formula  system  functional  remark  normal distance to the central plane of the 2D layer [Å]
one Li atom on substrate-free monolayer 1H-MoSe$_2$ with one vacant Mo site  at the site where it adsorbs  r2SCAN+rVV10  this method missed its lab check  0.00